DFT results

We ran DFT-PBE on NbW [Cmmm] (on the lattice of VW) (remark: without LO-TO splitting) and found that its highest Γ-point phonon frequency is 300 cm^-1.
We ran DFT-PBEsol on Pt3PdGeSi3 [Pm] (-1.5% biaxial strain in the (010) plane) and found that its mean atomic volume is 15.1 Å^3/atom.
We ran SCAN on ordered W<sub>0.5</sub>Mo<sub>0.5</sub>Te<sub>2</sub> [Cm, no. 8] (remark: doubtful: it includes the strain energy of another functional's geometry) and found that its ΔH<sub>f</sub> is -0.12 eV atom⁻¹.
We ran DFT-PBEsol on CuInSe<sub>2</sub> [P3m1, no. 156] (+2% biaxial strain parallel to (0001)) and found that its cell length a is 4.149 Å, its unit cell dimension c is 6.639 Å, its volumetric mass density is 5.642 g/cm³, its mean nearest-neighbour distance is 2.471 Å, its shortest Se–neighbor distance in the first coordination shell is 2.428 Å and its distance from selenium to the furthest atom in its first coordination sphere is 2.685 Å. As measured, unstrained CuInSe2 (chalcopyrite, I-42d) has a density of 5.77 g/cm³.
When Pd2GeSi [P21] is calculated with DFT (LDA) (remark: doubtful: it includes the strain energy of another functional's geometry), the ΔH<sub>f</sub> is -0.38 eV atom⁻¹.
When CsMn<sub>2</sub>O<sub>6</sub>Y [P-6m2, no. 187] is calculated with DFT-PBE, the mean atomic volume is 13.2 Å^3/atom.
When Gd3Ir6In5 [Immm] is calculated with PBE+U, the maximum local spin moment is 6.920 μ_B.
When BGaIn<sub>2</sub>Te<sub>6</sub> [P-6m2, no. 187] is calculated with MACE-MPA-0 (machine-learned potential), the ΔH<sub>f</sub> is 0.13 eV atom⁻¹.
We ran DFT-PBEsol on Co<sub>3</sub>Fe<sub>2</sub>Ni<sub>3</sub> [P4mm, no. 99] and found that its total magnetic moment per atom is 1.46 μ_B/atom.
We ran GFN1-xTB (tight binding) on BN [F-43m, no. 216] and found that its bulk modulus K is 390 GPa. Measurements on BN (F-43m) find a bulk modulus of 400 GPa (cubic).
When Al<sub>2</sub>In<sub>4</sub>P<sub>3</sub>Sb<sub>3</sub> [Cm, no. 8] is calculated with PET-OMat-S (machine-learned potential), the bulk modulus K is 50 GPa.
When ordered Ga<sub>0.5</sub>In<sub>0.5</sub>As<sub>0.5</sub>Sb<sub>0.5</sub> [R3m, no. 160] is calculated with DFT (LDA), the mean atomic volume is 28.0 Å^3/atom.
When RuTi [Pm-3m, no. 221] (lattice fixed to that of RuZr) is calculated with PET-OMAD-S (machine-learned potential) (remark: without LO-TO splitting), the highest Γ-point phonon frequency is 126 cm^-1.
We ran PBE0 on HfO<sub>6</sub>PbSc<sub>2</sub> [R-3, no. 148] (3 GPa) and found that its computed minimum direct energy gap is 5.130 eV.
When ordered ZnGa<sub>0.5</sub>Al<sub>1.5</sub>O<sub>4</sub> [Cm, no. 8] is calculated with SCAN, the electron band mass is 0.33 m_e.
When CSi<sub>3</sub>Y<sub>5</sub> [P6<sub>3</sub>/mcm, no. 193] (+2.4% [1-100] uniaxial strain) is calculated with DFT-PBE, the mean atomic volume is 22.4 Å^3/atom.